DFT results

gaseous CFBr3, name: tribromofluoromethane by ωB97M-V//ωB97X-D3(BJ) (remark: not checked against measurements) -> AIE (cation rearranges) 10.29 eV, electron affinity (vertical) 0.24 eV, adiabatic electron affinity (AEA) 1.32 eV, vertical detachment energy of the anion 2.90 eV